crystal; space group; case; method; remark; ω_max(Γ) [cm-1]
orthorhombic O4SiTi; #20; -; PBEsol; without LO-TO splitting; 1137
tetragonal Au4Ti; #87; -; r²SCAN; without LO-TO splitting; 202
HfSnSe3Te; P3m1; -; optB88-vdW; without LO-TO splitting; 237
Li2CaTiO4; I-42m; -; PBEsol+D3(BJ); without LO-TO splitting; 715
orthorhombic BiMoN3; #63; -1% biaxial strain in the (001) plane; HSE06; without LO-TO splitting; 933
tetragonal CSi2; #119; -; PBEsol; without LO-TO splitting; 738
MoN; P63/mmc; +2.4% biaxial strain in the (10-10) plane; HSE06; without LO-TO splitting; 598
In3Al4As7; R3m; -; PBEsol; without LO-TO splitting; 371
rhombohedral La2Rh; #166; -2.4% biaxial strain in the (0001) plane; r²SCAN; without LO-TO splitting; 128
hexagonal GeMn3; #194; +0.8% biaxial strain in the (0001) plane; PBEsol; without LO-TO splitting; 313
cubic NbTiV4; #216; on the lattice of TiNbCr4; HSE06; without LO-TO splitting; 385
cubic AsPtSc; #216; -; MACE-MPA-0 (machine-learned potential); without LO-TO splitting; 203